DFT results

Ag5CoO4 (#31) by PBE+U => E_form -0.46 eV per atom
SnSi3O8 (#71) by PBEsol => E_form -2.44 eV per atom
TaFe3 (Fm-3m) by PBEsol => average volume per atom 12.4 Å³/atom
SnSiC2 (#186) by r²SCAN => frequency of the lowest Γ-point optical mode (negative values denote imaginary frequencies) 86.94 1/cm